amorphous Ga-Zn-O with Ga:Zn = 1:1, Zn atom (bonded to 4 O; 3.94 Å from the defect) at interstitial H (charge +1; as a hydroxyl; nearest metals Ga at 2.4 Å, Zn at 2.4 Å, Ga at 2.7 Å, Ga at 2.7 Å and Zn at 2.9 Å) by DFT (r2SCAN) (remark: not checked against measurements; a learned potential made the glass; includes a lasting rearrangement of the glass; without the cell's charged background, about 0.2 eV higher per unit of positive charge; with the core hole its sign may differ) → initial-state Zn 1s binding-energy shift (relative to its element's mean in the defect-free film) -0.15 eV, initial-state Zn 1s binding-energy shift (relative to the same atom without the defect) 0.02 eV
amorphous Ga-Zn-O with Ga:Zn = 1:2, Zn atom (bonded to 4 O; 3.42 Å from the defect) at interstitial H (charge -1; as H on metal; nearest metals Ga at 1.6 Å, Ga at 2.4 Å, Zn at 3.0 Å, Zn at 3.2 Å and Zn at 3.3 Å) by DFT (r2SCAN) (remark: not checked against measurements; a learned potential made the glass; usually not the lowest form at this charge; includes a lasting rearrangement of the glass; without the cell's charged background, about 0.2 eV higher per unit of positive charge; with the core hole its sign may differ) → initial-state Zn 1s binding-energy shift (relative to its element's mean in the defect-free film) -0.24 eV, initial-state Zn 1s binding-energy shift (relative to the same atom without the defect) 0.07 eV
amorphous Ga-Zn-O with Ga:Zn = 2:1, Zn atom (bonded to 5 O; 2.55 Å from the defect) at interstitial H (charge -1; as a hydroxyl; nearest metals Zn at 2.4 Å, Ga at 2.4 Å, Ga at 2.4 Å, Zn at 2.5 Å and Ga at 2.6 Å) by DFT (r2SCAN) (remark: not checked against measurements; a learned potential made the glass; metals trap two of the electrons; includes a lasting rearrangement of the glass; without the cell's charged background, about 0.2 eV higher per unit of positive charge; with the core hole its sign may differ) → initial-state Zn 1s binding-energy shift (relative to its element's mean in the defect-free film) -0.34 eV, initial-state Zn 1s binding-energy shift (relative to the same atom without the defect) 0.33 eV
amorphous Ga-Zn-O with Ga:Zn = 1:5, Zn atom (bonded to 3 O; to 4 O without the defect; 2.47 Å from the defect) at an O vacancy (charge 0; the missing O was bonded to 4 Zn; nearest metals Zn at 1.5 Å, Zn at 1.8 Å, Zn at 1.9 Å, Zn at 2.5 Å and Zn at 3.3 Å) by DFT (r2SCAN) (remark: not checked against measurements; a learned potential made the glass; with the core hole its sign may differ) → initial-state Zn 1s binding-energy shift (relative to its element's mean in the defect-free film) 0.82 eV, initial-state Zn 1s binding-energy shift (relative to the same atom without the defect) 0.55 eV
amorphous multicomponent oxide with In, Ga and Zn cations in a mole ratio of 2:1:3, Zn atom (bonded to 4 O; 2.70 Å from the defect) at an O vacancy holding two H (charge +2; as one H on metal and a hydroxyl; the missing O was bonded to 1 Ga and 3 Zn; nearest metals Zn at 1.9 Å, Zn at 2.0 Å, Zn at 2.3 Å, Ga at 3.1 Å and Zn at 3.4 Å) by DFT (r2SCAN) (remark: not checked against measurements; a learned potential made the glass; without the cell's charged background, about 0.2 eV higher per unit of positive charge; with the core hole its sign may differ) → initial-state Zn 1s binding-energy shift (relative to its element's mean in the defect-free film) 0.15 eV, initial-state Zn 1s binding-energy shift (relative to the same atom without the defect) 0.23 eV
amorphous In-Zn oxide (In:Zn = 1:2), Zn atom (bonded to 4 O; 2.93 Å from the defect) at interstitial H (charge -1; as H on metal; nearest metals Zn at 1.7 Å, In at 2.0 Å, Zn at 2.7 Å, In at 2.8 Å and Zn at 2.9 Å) by DFT (r2SCAN) (remark: not checked against measurements; a learned potential made the glass; usually not the lowest form at this charge; includes a lasting rearrangement of the glass; without the cell's charged background, about 0.2 eV higher per unit of positive charge; with the core hole its sign may differ) → initial-state Zn 1s binding-energy shift (relative to its element's mean in the defect-free film) 0.02 eV, initial-state Zn 1s binding-energy shift (relative to the same atom without the defect) 0.04 eV
amorphous In-Zn-O with In:Zn = 1:5, Zn atom (bonded to 4 O; 3.69 Å from the defect) at an O vacancy holding one H (charge +1; as H on metal; the missing O was bonded to 1 In and 3 Zn; nearest metals Zn at 2.0 Å, Zn at 2.2 Å, In at 2.6 Å, Zn at 2.7 Å and Zn at 3.2 Å) by DFT (r2SCAN) (remark: not checked against measurements; a learned potential made the glass; without the cell's charged background, about 0.2 eV higher per unit of positive charge; with the core hole its sign may differ) → initial-state Zn 1s binding-energy shift (relative to its element's mean in the defect-free film) -0.30 eV, initial-state Zn 1s binding-energy shift (relative to the same atom without the defect) -0.05 eV
amorphous In-Zn-O with In:Zn = 1:3, Zn atom (bonded to 4 O; 3.50 Å from the defect) at an O vacancy with one H 3.5 Å away (charge -1; as H on metal; the missing O was bonded to 1 In and 3 Zn; the metals nearest to the vacant site are Zn at 1.5 Å, Zn at 2.0 Å, Zn at 2.1 Å, In at 2.1 Å and In at 3.5 Å) by DFT (r2SCAN) (remark: not checked against measurements; a learned potential made the glass; it may ionize in a larger cell; metals trap two of the electrons, and in HSE06 such forms are almost never as stable as charge +1; without the cell's charged background, about 0.2 eV higher per unit of positive charge; with the core hole its sign may differ) → initial-state Zn 1s binding-energy shift (relative to its element's mean in the defect-free film) 0.10 eV, initial-state Zn 1s binding-energy shift (relative to the same atom without the defect) -0.05 eV
amorphous multicomponent oxide with In, Ga and Zn cations in a mole ratio of 1:3:6, Zn atom (bonded to 4 O; 3.42 Å from the defect) at an O vacancy holding one H (charge -1; as H on metal; the missing O was bonded to 1 Ga and 3 Zn; nearest metals Zn at 1.7 Å, Ga at 1.8 Å, Zn at 2.1 Å, Zn at 2.1 Å and Ga at 3.4 Å) by DFT (r2SCAN) (remark: not checked against measurements; a learned potential made the glass; it may ionize in a larger cell; metals trap two of the electrons, and in HSE06 such forms are almost never as stable as charge +1; without the cell's charged background, about 0.2 eV higher per unit of positive charge; with the core hole its sign may differ) → initial-state Zn 1s binding-energy shift (relative to its element's mean in the defect-free film) -0.20 eV, initial-state Zn 1s binding-energy shift (relative to the same atom without the defect) 0.15 eV